r²SCAN+U gives Mn2Ti3O8 in C2/m a vibrational contribution to the entropy at 50 K of 12 J/(mol K).

r²SCAN+U predicts that monoclinic V₃NbO₈ in No. 8 has a vibrational contribution to the entropy at 50 K of 7 J/(mol K).